DFT results

r2SCAN with HSE06 band edges run on Zn2GeSiN4 in P21, hydrogen at an interstitial site finished: E(+/−) - E_VBM = 3.34 eV, E_CBM - E(+/−) = 0.82 eV
r2SCAN+rVV10 with HSE06 band edges run on Al2SiTe in I-42d, N on Si's site (remark: further charges may be stable) finished: E(+/−) - E_VBM = 1.28 eV, E_CBM - E(+/−) = 0.30 eV
HSE06 run on 2H-SiC in P63mc, Al on Si's site finished: E(0/−) - E_VBM = 0.16 eV, E_CBM - E(0/−) = 3.00 eV [experiment: SiC (6H, P63mc): defect level above the valence band = 239 meV (for Al, acceptor); SiC (phase not stated): defect level above the valence band = 0.25 eV (for Al, acceptor)]
r2SCAN+rVV10 with HSE06 band edges run on CdAlAsSe in R3m, Si on Al's site finished: E(+/0) - E_VBM = 1.99 eV, E_CBM - E(+/0) = 0.02 eV
r2SCAN with HSE06 band edges run on La3SbO3 in C2/m, chlorine-on-oxygen substitution, Wyckoff site 4i, x = 0.06, y = 0, z = 0.2 finished: E(+/0) - E_VBM = 0.44 eV, E_CBM - E(+/0) = 0.86 eV
DD-RSH-CAM run on AlIn3P4 in P-43m, phosphorus on the aluminum site finished: E(2+/+) - E_VBM = 1.23 eV, E_CBM - E(2+/+) = 0.85 eV, E(+/0) - E_VBM = 1.35 eV, E_CBM - E(+/0) = 0.72 eV, E(0/−) - E_VBM = 2.04 eV, E_CBM - E(0/−) = 0.03 eV
r2SCAN with HSE06 band edges run on RbTiO(PO4) in Pna21, F on O's site, site 4a at 0.22 0.55 0.68 finished: E(+/0) - E_VBM = 3.96 eV, E_CBM - E(+/0) = 0.83 eV
HSE06 run on InCd2AgSe4 in I-42m, selenium-site vacancy (remark: further charges may be stable) finished: E(2+/0) - E_VBM = 0.68 eV, E_CBM - E(2+/0) = 0.52 eV
HSE06 run on magnesium metasilicate perovskite, manganese-on-magnesium substitution finished: E(2+/+) - E_VBM = 1.03 eV, E_CBM - E(2+/+) = 6.91 eV, E(+/0) - E_VBM = 2.25 eV, E_CBM - E(+/0) = 5.68 eV
HSE06 run on HfO2 (hafnium oxide) in Pca21, silicon-on-hafnium substitution complexed with a scandium-on-hafnium substitution finished: E(0/−) - E_VBM = 1.19 eV, E_CBM - E(0/−) = 4.90 eV, E(−/2−) - E_VBM = 5.02 eV, E_CBM - E(−/2−) = 1.06 eV, E(2−/3−) - E_VBM = 5.26 eV, E_CBM - E(2−/3−) = 0.82 eV
DD-RSH-CAM run on Ba2GeSb4S10 in P42/mbc, germanium on the antimony site, Wyckoff position 8h (0.13, 0.41, 0) finished: E(+/−) - E_VBM = 0.89 eV, E_CBM - E(+/−) = 1.25 eV
r2SCAN with HSE06 band edges run on Ga3Al2P3S3 in Pmm2, Si on Ga's site, site 1a at 0 0 0 (remark: further charges may be stable) finished: E(+/−) - E_VBM = 2.50 eV, E_CBM - E(+/−) = 0.17 eV
r2SCAN+rVV10 with HSE06 band edges run on wurtzite zinc telluride in P63mc, holmium-on-zinc substitution (remark: 4f levels left out) finished: E(+/−) - E_VBM = 1.81 eV, E_CBM - E(+/−) = 0.53 eV, E(−/3−) - E_VBM = 2.31 eV, E_CBM - E(−/3−) = 0.04 eV
r2SCAN+rVV10 with HSE06 band edges run on Cd(CH4N2S)2(SCN)2·2H2O in P-1, indium-on-cadmium substitution finished: E(+/0) - E_VBM = 2.76 eV, E_CBM - E(+/0) = 1.97 eV, E(0/−) - E_VBM = 2.91 eV, E_CBM - E(0/−) = 1.82 eV
HSE06 run on BaZn2P2O8 in P21/c, hydrogen at an interstitial site finished: E(+/−) - E_VBM = 4.26 eV, E_CBM - E(+/−) = 1.85 eV
r2SCAN with HSE06 band edges run on Ag3PS4 (silver thiophosphate) in Pmn21, chlorine-on-sulfur substitution, site 4b, x/a = 0.22, y/b = 0.66, z/c = 0.57 (remark: further charges may be stable) finished: E(+/−) - E_VBM = 1.25 eV, E_CBM - E(+/−) = 0.99 eV